Computed values

Calculations on the N_As–S_As center in zinc-blende gallium monoarsenide (charge 0, spin 1/2, about Cs symmetry, nucleus: As with 4 Ga at 2.44 to 2.55 Å, 2.55 Å from the atom with the most spin, mean of 2 alike) with r²SCAN on HSE06 geometries (remark: this charge is never the stable one; probably depends on the cell's size; the isotropic part lacks core polarization; in a test radical the isotropic part was over 25% off the all-electron value) yield a ⁷⁵As isotropic hyperfine coupling constant a_iso of 152 MHz and an axial hyperfine interaction parameter b for ⁷⁵As (where A∥ = a + 2b) of 13.3 MHz.